Relaxed structures from a DFT study of interstitial H near the interface of amorphous HfO2 on monolayer WS2

They can include metastable forms and reference structures, such as a clean host or a free molecule. Learned potentials proposed many of the starting structures, and made any amorphous part.

A periodic cell (H17Hf92O192S64W32, charge +1), relaxed in HSE06+D3(BJ):
397
Lattice="12.6809 10.9819 0 -12.6808 10.9819 0 0 0 19.6542" pbc="T T T"
S 1.23 1.376 1.542
S -3.518 4.114 1.547
S -0.35 4.115 1.544
S -1.943 6.849 1.54
S -5.118 6.873 1.534
S 1.234 6.855 1.533
S 4.382 6.871 1.542
S 7.564 6.864 1.515
S -9.857 9.624 1.532
S -0.355 9.619 1.532
S 2.816 9.621 1.531
S 5.972 9.622 1.546
S 9.155 9.632 1.534
S -8.291 12.357 1.546
S -5.118 12.353 1.544
S 1.225 12.355 1.549
S 4.384 12.359 1.541
S 7.56 12.361 1.527
S -6.705 15.094 1.531
S -3.517 15.087 1.543
S -0.35 15.088 1.541
S 5.973 15.101 1.535
S -1.935 17.834 1.508
S 1.235 17.842 1.523
S -0.341 20.605 1.505
S 2.805 4.112 1.556
S -6.705 9.619 1.561
S -3.546 9.638 1.579
S -1.944 12.36 1.573
S 10.748 12.368 1.557
S 2.804 15.093 1.556
S 4.383 17.86 1.558
W -1.924 19.672 3.046
W -0.349 0.45 3.088
W -1.935 3.215 3.105
W 1.226 3.199 3.108
W -0.35 5.948 3.089
W 2.814 5.948 3.093
W -6.702 5.952 3.086
W -3.537 5.951 3.084
W 5.982 5.952 3.072
W -8.288 8.703 3.102
W -5.13 8.691 3.099
W -1.937 8.687 3.076
W 1.234 8.688 3.074
W 4.395 8.699 3.088
W 7.559 8.691 3.067
W -9.874 11.444 3.099
W -6.707 11.446 3.103
W -0.353 11.435 3.101
W 2.806 11.442 3.099
W 5.976 11.446 3.088
W -3.543 11.453 3.114
W 9.144 11.451 3.082
W -8.283 14.186 3.095
W -5.118 14.191 3.083
W -1.936 14.197 3.108
W 1.226 14.18 3.11
W 4.396 14.185 3.095
W 7.562 14.189 3.079
W -3.532 16.935 3.065
W -0.351 16.931 3.073
W 2.81 16.93 3.093
W 1.233 19.675 3.065
S 1.214 1.36 4.646
S -3.538 4.125 4.641
S -5.119 6.861 4.639
S -1.951 6.86 4.625
S 1.238 6.867 4.639
S 4.408 6.866 4.633
S 7.568 6.87 4.617
S -9.882 9.606 4.641
S -3.528 9.585 4.616
S -0.345 9.586 4.616
S 2.809 9.602 4.638
S 5.987 9.608 4.638
S 9.16 9.585 4.583
S 10.729 12.349 4.637
S 4.396 12.355 4.647
S 7.558 12.362 4.636
S -6.696 15.115 4.631
S -3.536 15.121 4.637
S -0.351 15.124 4.648
S 5.985 15.106 4.634
S 4.398 17.846 4.642
S -1.949 17.85 4.601
S 1.229 17.852 4.629
S -0.349 20.568 4.603
S -0.351 4.135 4.651
S 2.823 4.122 4.651
S -6.705 9.613 4.661
S 1.22 12.344 4.652
S -8.29 12.36 4.652
S -5.132 12.374 4.655
S -1.949 12.357 4.654
S 2.821 15.104 4.652
H -3.652 10.083 6.721
H 9.018 10.145 6.685
H -1.41 18.423 6.949
H -1.411 7.444 6.971
H -3.676 14.364 7.142
H -3.683 3.432 7.164
O -10.188 13.013 7.22
O 2.489 13.048 7.248
O -0.622 2.593 7.332
O -0.795 10.664 7.277
O 11.888 10.684 7.267
O -0.541 7.531 7.37
O -3.534 10.756 7.396
O 9.149 10.812 7.363
O -0.642 13.55 7.36
O -0.545 18.511 7.357
H -6.364 16.406 7.476
H 6.292 16.418 7.45
O 1.611 4.782 7.625
O -5.936 6.285 7.563
O 6.733 6.292 7.583
Hf -1.976 12.171 7.571
Hf 10.722 12.203 7.557
O 1.59 15.755 7.634
O 3.643 6.637 7.676
O 3.632 17.59 7.674
O -8.369 9.798 7.835
O 4.307 9.829 7.838
O -7.339 14.866 7.824
O 5.33 14.881 7.828
O -3.737 13.776 7.909
O 8.937 13.828 7.932
O -10.776 9.793 7.958
O 1.905 9.806 7.977
Hf 1.05 2.87 8.324
Hf 3.611 4.744 8.301
O -1.669 5.024 8.348
Hf -9.578 11.513 8.322
Hf 3.096 11.533 8.339
O -7.494 12.065 8.272
O 5.176 12.106 8.282
Hf 3.589 15.702 8.315
O -1.676 16.004 8.331
Hf -0.03 9.301 8.417
Hf 1.024 13.852 8.351
Hf -0.034 20.287 8.392
O -5.103 8.954 8.538
O 7.565 9.012 8.481
Hf 0.111 5.837 8.576
Hf -9.439 8.235 8.624
Hf 3.248 8.257 8.639
Hf 0.102 16.822 8.572
Hf -6.085 13.566 8.673
Hf 6.597 13.601 8.689
Hf -6.694 10.194 8.862
Hf 5.982 10.246 8.854
O 1.287 7.543 9.069
O 1.282 18.522 9.061
O 1.047 1.138 9.299
Hf -5.463 7.009 9.282
Hf 7.215 7.089 9.265
O -5.175 11.635 9.293
O 7.502 11.686 9.27
O 1.066 12.117 9.323
Hf -3.564 10.032 9.449
Hf 9.107 10.079 9.411
O -3.576 17.414 9.442
O -1.977 19.833 9.407
O -3.551 6.446 9.468
O -1.954 8.835 9.45
O -2.217 11.692 9.47
O 10.464 11.721 9.456
O 2.974 3.206 9.585
Hf -3.055 4.425 9.62
O -7.377 8.071 9.571
O 5.312 8.108 9.577
O 2.955 14.193 9.626
O -5.164 15.327 9.581
Hf -3.05 15.393 9.605
O 7.49 15.412 9.597
O 0.559 4.261 9.874
O 0.537 15.251 9.884
O 3.75 5.519 10.196
O 3.736 16.502 10.209
O -9.526 11.172 10.331
O 3.188 11.172 10.344
O 0.428 20.71 10.347
O 0.453 9.732 10.373
O -0.461 6.546 10.478
O -6.711 13.507 10.546
O -0.465 17.54 10.469
O -1.567 3.2 10.597
O 5.968 13.546 10.558
O -1.574 14.173 10.606
O 3.056 19.283 10.739
O 3.074 8.292 10.752
O 8.457 8.55 10.847
O -6.903 10.545 10.792
O 5.815 10.579 10.793
O -4.199 8.524 10.918
Hf -2.455 18.338 10.93
Hf -2.435 7.347 10.998
O -6.187 6.226 11.124
O 6.51 6.209 11.072
O -4.123 13.595 11.073
O 8.556 13.652 11.05
Hf 0.882 7.969 11.184
Hf -11.52 11.52 11.184
Hf 1.199 11.514 11.207
Hf 0.885 18.961 11.173
Hf -8.057 6.997 11.277
Hf 4.64 6.99 11.281
O 8.88 10.94 11.326
Hf -2.363 12.545 11.349
Hf 10.306 12.568 11.341
O -2.403 5.339 11.404
O -3.777 10.905 11.366
Hf -5.567 12.021 11.438
O -2.406 16.331 11.371
Hf 3.012 3.957 11.464
Hf 7.113 12.065 11.455
Hf 3.001 14.958 11.502
Hf -0.453 4.671 11.636
Hf -5.793 15.125 11.566
Hf 6.877 15.156 11.6
Hf -0.47 15.652 11.644
Hf -8.657 10.202 11.866
Hf 4.082 10.209 11.88
O 1.565 5.358 11.966
O 1.529 16.342 11.991
O 1.814 2.292 12.105
O 1.83 13.274 12.138
O -1.032 19.257 12.135
O -0.639 0.78 12.217
O -1.017 8.273 12.173
O -0.615 11.743 12.234
O -7.739 15.189 12.314
O 4.931 15.185 12.353
O -7.515 8.59 12.53
O 5.261 8.599 12.488
O -10.63 10.225 12.48
O 2.116 10.239 12.497
Hf -4.364 9.295 12.812
Hf 8.276 9.302 12.76
O 1.57 7.864 13.012
O -8.144 11.643 13.037
O -3.384 18.383 12.979
O 1.541 18.847 13.028
O -4.468 4.719 13.103
O 3.821 6.527 13.132
O -3.354 7.397 13.075
O 4.606 11.637 13.058
O -5.795 13.392 13.082
O 6.91 13.43 13.088
O -4.442 15.63 13.06
O 3.764 17.471 13.105
O -5.552 10.843 13.188
O 7.165 10.883 13.207
O -2.83 12.668 13.332
O 9.817 12.712 13.328
O -0.343 3.583 13.382
O -0.341 14.568 13.397
O 9.965 9.84 13.534
O -0.454 6.14 13.614
O -2.697 9.802 13.647
O 2.848 3.994 13.696
O 2.813 14.998 13.736
O -0.464 17.144 13.667
Hf 1.881 6.042 13.953
Hf 1.794 17.042 13.989
Hf -1.62 18.947 14.044
Hf 1.354 2.592 14.138
Hf -1.527 7.928 14.144
O 6.085 5.941 14.199
O -6.627 5.968 14.241
Hf -1.45 11.323 14.154
Hf 11.182 11.366 14.151
Hf 1.352 13.575 14.167
Hf -7.736 7.686 14.333
Hf 5.093 7.734 14.33
Hf -4.105 13.973 14.313
Hf 8.573 14.047 14.334
Hf 4.711 4.446 14.444
O -5.498 8.33 14.425
O 7.233 8.314 14.387
Hf 1.702 9.436 14.37
Hf -6.774 11.904 14.418
Hf -4.577 17.255 14.397
Hf 1.594 20.425 14.378
Hf -4.591 6.326 14.457
O -0.325 9.589 14.538
Hf 5.956 11.913 14.472
Hf 4.673 15.455 14.474
O -0.436 20.579 14.566
O -10.976 11.514 14.672
O 1.756 11.514 14.698
O 3.675 9.151 14.829
O -9.142 9.097 14.855
Hf -1.048 4.82 15.146
O -2.636 17.202 15.133
O -2.655 6.195 15.223
O -7.863 13.482 15.173
O 4.822 13.501 15.18
Hf -1.08 15.795 15.19
O 1.003 4.578 15.314
O 1.575 7.513 15.327
O -0.217 1.781 15.361
O -0.215 12.695 15.376
O 0.971 15.545 15.358
O 1.337 18.515 15.378
O -2.44 3.325 15.469
O 3.543 5.799 15.475
O -2.441 14.281 15.468
O -4.802 15.504 15.533
O 3.486 16.891 15.454
O -4.817 4.608 15.595
O -5.139 12.744 15.583
O 7.554 12.839 15.595
O -7.014 10.36 15.67
O 5.798 10.367 15.733
O -2.531 11.583 15.794
O 10.204 11.56 15.831
O 9.881 8.754 15.91
O -2.459 8.739 16.043
O 2.285 2.574 16.11
O 2.272 13.557 16.143
O -0.594 6.74 16.246
O 5.368 7.846 16.332
O -7.481 7.81 16.373
O 7.914 6.922 16.483
Hf -5.754 8.945 16.52
O -0.691 17.505 16.483
O -4.763 7.099 16.628
Hf 7.191 8.915 16.587
O -11.06 9.676 16.647
O -7.31 15.477 16.631
O 5.302 15.539 16.625
O 1.751 9.645 16.664
Hf -11.421 11.711 16.717
Hf 1.32 11.669 16.729
Hf 4.033 9.535 16.839
Hf -8.855 9.511 16.866
Hf -1.44 2.157 17.045
Hf -1.428 13.099 17.022
O -0.793 4.189 17.148
Hf -8.435 13.38 17.121
Hf 4.258 13.443 17.134
Hf -2.505 18.124 17.125
Hf -2.362 7.094 17.192
Hf 1.136 7.672 17.21
O 8.117 10.587 17.247
O -0.824 15.057 17.181
Hf 1.284 3.975 17.276
O -9.372 11.507 17.337
O 3.385 11.516 17.313
Hf 1.245 14.947 17.321
Hf -5.408 16.047 17.348
Hf 0.826 18.704 17.253
Hf -5.467 5.145 17.393
Hf 3.932 5.903 17.45
Hf 10.265 10.227 17.367
Hf -2.499 10.323 17.36
O -4.631 10.399 17.359
O -0.613 11.006 17.43
O 12.066 11.16 17.441
Hf -4.957 12.527 17.55
Hf 3.802 16.979 17.456
Hf 7.756 12.6 17.565
O 1.793 5.876 17.83
O 3.22 7.875 17.761
O 1.646 16.894 17.844
O 3.027 18.9 17.822
O -1.077 19.48 17.921
O 0.549 2.254 18.007
O -6.885 12.504 17.978
O 5.814 12.595 17.981
O 0.54 13.152 18.005
O 3.316 3.941 18.058
O -7.115 9.471 18.145
O 3.262 14.987 18.058
O 5.761 9.382 18.163
O -2.938 12.292 18.174
O 9.763 12.38 18.2
O -4.859 14.385 18.169
O 7.78 14.491 18.213
O -3.456 16.626 18.238
O -3.476 5.688 18.261
O -0.619 7.894 18.343
O 8.948 8.52 18.265
O 5.762 6.112 18.53
H -6.93 10.348 18.504
O -7.037 6.136 18.55
O -2.972 8.605 18.591
H 5.972 10.203 18.619
H -3.144 4.906 18.709
H -3.051 15.879 18.683
H 5.908 6.953 18.972
H -6.906 6.902 19.112
H -3.804 8.563 19.06
H -0.771 8.361 19.169
H 8.785 8.439 19.205

A periodic cell (H17Hf92O192S64W32, net moment 1 μB), relaxed in HSE06+D3(BJ):
397
Lattice="12.6809 10.9819 0 -12.6808 10.9819 0 0 0 19.6542" pbc="T T T"
H 1.331 5.747 0.393
S 1.297 6.733 1.386
S 1.292 1.359 1.536
S -3.46 4.098 1.526
S -0.294 4.077 1.52
S 2.877 4.082 1.546
S -5.063 6.862 1.512
S -1.885 6.856 1.49
S 4.45 6.882 1.541
S 7.621 6.863 1.514
S -9.797 9.616 1.531
S -6.645 9.615 1.546
S -3.461 9.628 1.539
S -0.261 9.618 1.524
S 9.213 9.624 1.539
S -8.231 12.347 1.541
S 10.805 12.349 1.549
S -5.06 12.351 1.526
S 4.444 12.357 1.549
S 7.616 12.351 1.527
S -6.645 15.089 1.525
S -3.455 15.085 1.533
S -0.284 15.087 1.539
S 6.031 15.093 1.53
S -1.875 17.83 1.508
S 1.298 17.838 1.526
S -0.281 20.595 1.506
S 2.868 9.62 1.551
S 6.028 9.618 1.552
S -1.869 12.361 1.556
S 1.292 12.354 1.556
S 2.867 15.091 1.561
S 4.441 17.855 1.553
W -0.29 5.929 3.032
W -1.856 8.683 3.044
W -1.864 19.666 3.05
W -0.29 0.441 3.086
W -1.877 3.202 3.09
W 1.287 3.185 3.095
W -6.638 5.948 3.076
W -3.469 5.945 3.051
W 2.871 5.931 3.059
W 6.039 5.946 3.069
W -8.222 8.697 3.096
W -5.06 8.686 3.069
W 1.295 8.733 3.135
W 4.45 8.698 3.097
W 7.617 8.687 3.071
W -9.812 11.436 3.097
W -6.641 11.439 3.091
W -3.475 11.449 3.083
W -0.294 11.434 3.101
W 2.872 11.447 3.114
W 6.036 11.444 3.095
W 9.203 11.444 3.082
W -8.219 14.174 3.092
W -5.056 14.185 3.071
W -1.875 14.194 3.099
W 1.287 14.181 3.113
W 4.46 14.185 3.1
W 7.625 14.185 3.071
W -3.473 16.929 3.061
W -0.29 16.928 3.074
W 2.873 16.928 3.097
W 1.295 19.67 3.068
S 1.274 1.355 4.642
S -3.471 4.129 4.622
S -0.292 4.138 4.626
S 2.879 4.122 4.638
S -5.043 6.861 4.614
S -1.879 6.852 4.581
S 1.287 6.852 4.594
S 4.455 6.852 4.623
S 7.625 6.861 4.616
S -9.815 9.599 4.639
S -6.628 9.604 4.644
S -3.454 9.578 4.582
S -0.309 9.598 4.633
S 6.048 9.604 4.644
S 9.221 9.58 4.586
S 10.788 12.345 4.633
S -8.224 12.35 4.648
S -5.061 12.363 4.635
S -1.899 12.354 4.642
S 7.622 12.364 4.636
S -6.633 15.106 4.626
S -3.477 15.113 4.628
S -0.296 15.121 4.646
S 6.055 15.108 4.631
S -1.892 17.843 4.601
S 1.289 17.848 4.633
S 4.468 17.844 4.639
S -0.287 20.564 4.606
S 2.885 9.617 4.671
S 1.274 12.346 4.655
S 4.463 12.361 4.658
S 2.883 15.105 4.657
H -3.648 10.112 6.693
H 9.029 10.113 6.694
H -1.413 7.439 6.959
H -1.421 18.417 6.969
H -3.677 3.409 7.159
O -10.207 13.018 7.237
O 2.477 13.023 7.243
H -3.679 14.393 7.159
O -0.637 2.576 7.348
O -0.801 10.67 7.29
O 11.877 10.662 7.278
O -0.548 7.523 7.368
O -3.542 10.785 7.369
O 9.137 10.786 7.37
O -0.638 13.561 7.354
O -0.553 18.502 7.372
H -6.39 16.416 7.463
H 6.285 16.42 7.463
O 1.587 4.771 7.633
O -5.965 6.299 7.573
O 6.717 6.298 7.575
Hf -1.973 12.186 7.567
Hf 10.71 12.181 7.566
O 1.585 15.753 7.635
O 3.624 6.627 7.664
O 3.622 17.607 7.665
O -8.389 9.803 7.841
O 4.293 9.803 7.844
O -7.364 14.873 7.818
O 5.316 14.873 7.82
O -3.747 13.802 7.922
O 8.936 13.801 7.922
O -10.79 9.784 7.974
O 1.893 9.785 7.977
Hf 1.031 2.864 8.347
Hf 3.585 4.739 8.306
Hf -9.601 11.509 8.334
Hf 3.081 11.51 8.336
O -7.524 12.082 8.276
O 5.159 12.082 8.276
Hf 3.584 15.718 8.308
O -1.687 5.013 8.352
Hf -0.042 9.294 8.421
Hf 1.031 13.846 8.352
O -1.689 15.995 8.355
Hf -0.043 20.274 8.419
O -5.133 8.985 8.505
O 7.549 8.985 8.506
Hf 0.091 5.83 8.58
Hf -9.445 8.233 8.648
Hf 3.237 8.233 8.65
Hf 0.09 16.811 8.584
Hf -6.107 13.582 8.682
Hf 6.575 13.582 8.681
Hf -6.718 10.221 8.864
Hf 5.964 10.222 8.864
O 1.277 7.527 9.077
O 1.275 18.51 9.076
O 1.044 1.127 9.315
Hf -5.49 7.055 9.278
Hf 7.191 7.055 9.28
O -5.198 11.663 9.27
O 7.485 11.663 9.27
O 1.044 12.109 9.318
O -1.989 8.844 9.425
Hf -3.592 10.059 9.424
Hf 9.089 10.058 9.425
O -1.989 19.824 9.424
O -3.589 6.433 9.454
O -2.234 11.705 9.462
O 10.452 11.703 9.461
O -3.59 17.414 9.456
O 2.954 3.215 9.602
Hf -3.078 4.41 9.622
O -7.396 8.088 9.589
O 5.285 8.086 9.591
O 2.953 14.197 9.607
O -5.204 15.365 9.587
Hf -3.078 15.391 9.625
O 7.478 15.366 9.586
O 0.547 4.262 9.898
O 0.546 15.244 9.9
O 3.708 5.541 10.195
O 3.708 16.522 10.197
O -9.524 11.163 10.339
O 3.158 11.164 10.34
O 0.433 9.714 10.373
O 0.431 20.696 10.371
O -0.49 6.549 10.467
O -6.738 13.525 10.548
O 5.944 13.525 10.548
O -0.489 17.531 10.47
O -1.587 3.196 10.603
O -1.587 14.178 10.607
O 3.05 8.288 10.771
O -6.902 10.569 10.797
O 5.78 10.569 10.797
O 3.048 19.271 10.769
O -4.238 8.54 10.874
O 8.444 8.54 10.875
Hf -2.472 7.352 10.956
Hf -2.471 18.333 10.957
O -6.199 6.219 11.098
O 6.483 6.219 11.1
O -4.138 13.626 11.053
O 8.543 13.626 11.053
Hf 0.871 7.951 11.193
Hf -11.515 11.511 11.206
Hf 1.166 11.512 11.209
Hf 0.871 18.935 11.194
Hf 4.611 6.979 11.314
O -3.815 10.926 11.335
O 8.867 10.927 11.334
Hf -2.384 12.551 11.346
Hf 10.296 12.552 11.345
Hf 4.61 17.963 11.312
O -2.426 5.345 11.392
Hf -5.587 12.048 11.45
O -2.425 16.327 11.394
Hf 2.96 3.986 11.478
Hf 7.095 12.049 11.45
Hf 2.961 14.969 11.483
Hf -0.486 4.674 11.647
Hf -5.832 15.141 11.582
Hf 6.848 15.141 11.582
Hf -0.486 15.655 11.651
Hf -8.647 10.198 11.88
Hf 4.035 10.197 11.878
O 1.518 5.403 11.983
O 1.516 16.383 11.988
O 1.801 2.3 12.116
O -1.046 8.262 12.144
O 1.801 13.282 12.12
O -1.045 19.246 12.145
O -0.641 0.772 12.216
O -0.641 11.753 12.218
O 4.896 4.241 12.318
O 4.897 15.219 12.32
O -7.468 8.601 12.51
O 5.217 8.602 12.508
O -10.612 10.238 12.502
O 2.071 10.239 12.503
Hf -4.41 9.301 12.785
Hf 8.272 9.301 12.785
O -3.399 7.401 13.013
O 1.525 7.878 13.044
O -3.397 18.384 13.014
O 1.525 18.86 13.045
O -4.486 4.685 13.064
O -8.129 11.621 13.065
O 4.553 11.618 13.066
O -5.815 13.415 13.069
O 6.866 13.414 13.07
O -4.486 15.667 13.065
O 3.774 6.54 13.164
O -5.547 10.872 13.198
O 7.135 10.872 13.199
O 3.771 17.519 13.156
O -2.866 12.682 13.326
O 9.815 12.683 13.325
O -0.365 3.588 13.383
O -0.364 14.57 13.387
O -2.718 9.834 13.546
O 9.963 9.835 13.546
O 2.798 4.024 13.703
O -0.479 6.158 13.673
O 2.799 15.006 13.709
O -0.478 17.141 13.678
Hf 1.798 6.071 13.999
Hf 1.798 17.053 14.003
Hf -1.617 7.95 14.074
Hf -1.616 18.933 14.075
Hf 1.336 2.601 14.157
O -6.644 5.963 14.221
O 6.037 5.965 14.225
Hf -1.489 11.348 14.157
Hf 11.192 11.35 14.155
Hf 1.336 13.583 14.162
Hf -4.13 14.01 14.308
Hf 8.549 14.009 14.307
Hf -4.612 6.296 14.424
Hf -7.65 7.746 14.353
Hf 5.038 7.753 14.352
O -5.488 8.321 14.413
O 7.196 8.322 14.415
Hf 1.619 9.449 14.397
Hf -4.609 17.278 14.426
Hf 1.618 20.43 14.398
Hf 4.653 4.481 14.466
Hf -6.769 11.888 14.464
Hf 5.912 11.885 14.466
Hf 4.654 15.46 14.469
O -0.415 9.591 14.554
O -0.416 20.576 14.554
O -10.964 11.523 14.686
O 1.717 11.523 14.688
O -9.109 9.102 14.856
O 3.571 9.101 14.858
Hf -1.1 4.79 15.189
O -2.665 6.189 15.157
O -7.873 13.498 15.163
O 4.806 13.494 15.164
Hf -1.097 15.772 15.195
O -2.662 17.173 15.159
O 0.956 4.562 15.337
O 0.958 15.543 15.342
O -0.224 1.768 15.364
O 1.371 7.535 15.387
O -0.225 12.747 15.366
O 1.367 18.519 15.39
O -2.479 3.284 15.475
O -4.848 4.546 15.54
O 3.444 5.827 15.497
O -2.477 14.266 15.476
O -4.844 15.528 15.541
O 3.455 16.823 15.492
O -5.142 12.782 15.561
O 7.538 12.781 15.561
O -6.96 10.313 15.687
O 5.72 10.304 15.685
O -2.48 11.527 15.832
O 10.204 11.528 15.832
O -2.708 8.715 15.902
O 9.975 8.715 15.902
O 2.282 2.594 16.123
O 2.28 13.574 16.128
O -7.428 7.815 16.382
O 5.25 7.808 16.385
O -0.675 6.534 16.45
O -4.816 6.955 16.507
O 7.866 6.954 16.508
O -0.673 17.51 16.462
Hf -5.607 8.913 16.601
Hf 7.076 8.911 16.606
O -7.374 15.506 16.621
O 5.302 15.502 16.622
O -11.017 9.674 16.658
O 1.663 9.672 16.657
Hf -11.379 11.707 16.73
Hf 1.3 11.706 16.733
Hf -8.776 9.511 16.865
Hf 3.903 9.508 16.866
Hf -1.441 2.093 17.052
Hf -2.483 7.122 17.136
Hf -1.44 13.073 17.055
Hf -8.431 13.443 17.12
Hf 4.249 13.44 17.122
Hf -2.479 18.105 17.139
O -0.831 4.082 17.173
O -4.588 10.523 17.19
O 8.095 10.523 17.187
O -0.832 15.06 17.177
Hf 1.244 3.982 17.3
Hf 0.845 7.731 17.256
O -9.325 11.521 17.319
O 3.355 11.515 17.319
Hf 1.244 14.965 17.311
Hf 0.852 18.706 17.264
Hf -5.463 5.083 17.355
Hf -2.401 10.189 17.372
Hf 10.283 10.189 17.37
O -0.594 11.115 17.43
O 12.088 11.12 17.432
Hf -5.457 16.064 17.356
Hf 3.83 5.989 17.462
Hf -4.918 12.543 17.528
Hf 7.762 12.543 17.528
Hf 3.818 16.969 17.467
O 3.073 7.908 17.82
O 3.076 18.897 17.821
O 1.639 5.921 17.897
O -6.864 12.562 17.944
O 5.817 12.555 17.943
O 1.657 16.901 17.871
O 0.573 2.219 18.025
O -1.032 8.461 17.953
O 0.57 13.196 18.029
O -1.033 19.446 17.953
O 3.265 4.006 18.061
O 3.267 14.979 18.066
O -3.496 5.665 18.249
O -7.023 9.458 18.16
O 5.657 9.455 18.161
O -2.922 12.263 18.208
O 9.758 12.267 18.207
O -4.843 14.425 18.162
O 7.832 14.426 18.161
O -3.657 8.525 18.295
O 9.021 8.527 18.294
O -3.492 16.649 18.252
O -7.001 6.091 18.544
O 5.685 6.089 18.543
H -6.84 10.332 18.525
H 5.837 10.329 18.529
H -3.127 4.877 18.653
H -3.121 15.863 18.658
H -6.84 6.867 19.085
H 5.846 6.862 19.089
H -3.75 8.406 19.24
H 8.927 8.406 19.239
